crystal, space group, method, density [g/cm3], formation energy ΔEcp relative to the most competing phases [meV per atom], energy of cohesion [eV atom⁻¹], Fermi-level density of states [per eV per atom]
Fe3SiZr2, "P63/mmc, #194", r2SCAN, 7.15, -4, 5.46, 0.43